Computed values

crystal, symmetry, case, functional, remark, result, measured
Ga3YN4, R-3m, -, MACE-MPA-0 (machine-learned potential), -, cell volume per atom 11 Å³/atom, -
SnInTe2, P4/mmm, -, MACE-MPA-0 (machine-learned potential), -, cell volume per atom 32 Å³/atom, -
hexagonal close-packed Mg, -, -, DFT-PBEsol, -, "bulk resistivity × MFP, basal plane 9.841 10⁻¹⁶ Ω m²; out-of-plane (c-axis) ρλ product 8.910 10⁻¹⁶ Ω m²", -
YFeS3, Pm-3m, -, DFT-PBEsol, -, magnetic moment 0.5 Bohr magnetons per atom, -
InCuF2Cl2, P4mm, -, PBE+D3(BJ), -, enthalpy of formation -1.3 eV atom⁻¹, -
Ga2InSc2N5, R-3m, +0.75% biaxial strain in the (0001) plane, DFT-PBE, -, calculated energy gap 1.0 eV, -
rock-salt ScN, -, -, DFT-PBE, -, longitudinal sound velocity v_l (polycrystalline) 9.752 km/s; S-wave velocity of the polycrystalline material 6.040 km/s; θ_D^el 879.3 K, Debye temperature 721 K
MoW2TaP4, Amm2, -, BLYP, -, calculated energy gap 0.0 eV, -
L10 PdPt, -, -, revTPSS, without LO-TO splitting, highest optical phonon frequency at Γ 221 cm-1, -
ReHfS2Te2, Imm2, -, DFT-PBEsol, doubtful: it includes the strain energy of another functional's geometry, enthalpy of formation -0.7 eV atom⁻¹, -
AlGaInP3, Cm, -, DFT-PBEsol, -, cell volume per atom 22 Å³/atom, -
HgKNaTe2, P-4m2, -, AM05, doubtful: it relaxed to a cell whose proportions differ from the given one's by over 8%, enthalpy of formation -0.5 eV atom⁻¹, -
SnCdS3, R3m, -3% uniaxial strain along [1-100], PBE+D3(BJ), -, electronic density of states near the Fermi level (within about 0.2 eV) 0.254 states/eV per atom; strain energy per atom 3.368 meV per atom; longitudinal stress in uniaxial tension (+) or compression (−) -1.714 GPa, -
GeHf2O6, C222, +2% biaxial strain in the (100) plane, DFT-PBE, doubtful, harmonic mean of the directional hole effective masses 2.779 m₀, -
In2KCl3, Immm, -, DFT-PBEsol, -, lowest zone-center optical phonon frequency (negative if imaginary) -55.93 cm-1; mean high-frequency relative permittivity 4.447; n_∞ (orientational average) 2.109, -
Al2AsSb, P3m1, -, PBE+D3, without LO-TO splitting, highest optical phonon frequency at Γ 354 cm-1, -
NiFeSi2, P2_1, -1.5% biaxial strain in the (001) plane, DFT-PBE, -, cell volume per atom 11 Å³/atom, -
GeSiCSn, P3m1, -, DFT-PBEsol, -, cell volume per atom 18 Å³/atom, -
WTi, Pm-3m, -1.2% uniaxial strain along [111], DFT (r2SCAN), without LO-TO splitting, highest optical phonon frequency at Γ 252 cm-1, -
Ni2FeMn, Cmmm, +2.4% biaxial strain in the (100) plane, DFT-PBEsol, -, a-axis length 4.880 angstrom; b 7.255 angstrom; unit-cell edge length c 2.531 angstrom; density 8.458 g cm⁻³; average nearest-neighbour interatomic distance 2.440 angstrom; distance from manganese to the closest atom in its first coordination shell 2.440 angstrom, -
cubic perovskite ZnRbF3, -, "+1.5% biaxial strain in the (111) plane, other dimensions held", SevenNet-l3i5 (machine-learned potential), -, strain energy per atom 3.215 meV per atom; average in-plane stress (tensile positive) 2.264 GPa, -
WP, Fm-3m, -, DFT-PBEsol, -, density 12.00 g cm⁻³; average nearest-neighbour interatomic distance 2.459 angstrom; a-axis length 4.917 angstrom; min. NN distance for W 2.459 angstrom, "WP (MnP-type, Pnma): density 12.3 g/cm³"
TiZrPb2O6, P4mm, -3% biaxial strain in the (100) plane, rev-vdW-DF2, -, harmonic mean of the directional hole effective masses 0.510 m₀; strain energy per atom 17.75 meV per atom; average in-plane stress (tensile positive) -7.271 GPa, -
InB3N4, Pmm2, -, DFT (LDA), doubtful: it includes the strain energy of another functional's geometry, enthalpy of formation -0.3 eV atom⁻¹, -
Ba3ZrTi2O9, Cmm2, -, DFT (r2SCAN), -, cell volume per atom 14 Å³/atom, -
Pt3Co3Fe2, P-4m2, +0.8% biaxial strain in the (001) plane, DFT-PBE, -, ε_zz (z normal to the (001) plane) -0.926 %, -
AlIn2AsSb2, Cm, -, SevenNet-0 (machine-learned potential), -, cell volume per atom 32 Å³/atom, -
Nb3Ta2N5, R-3m, -, AM05, -, electronic density of states near the Fermi level (within about 0.2 eV) 0.462 states/eV per atom, -
RbAgBrI, R3m, -, DFT-PBE, -, electron band mass 0.28 m₀, -
GaCuLa2, P4/mmm, -, MACE-MPA-0 (machine-learned potential), -, bulk modulus K 48 GPa, -
AuBr, P42/ncm, -, LDA (VWN), -, calculated energy gap 1.4 eV, -
β-Sn, I41/amd, -, DFT-PBE, -, a-axis length 5.935 angstrom; unit-cell edge length c 3.231 angstrom; density 6.929 g cm⁻³; average nearest-neighbour interatomic distance 3.076 angstrom, "a = 5.83, c = 3.18 Å (bct, 293 K), density 7.29 g/cm³ (β (white, body-centred tetragonal))"